DFT results

H substituting for O in CuO (space group P42/mmc) (1 in 16) was studied in GGA-PBE, where its ΔE$_{sub}$ equals 1.86 eV.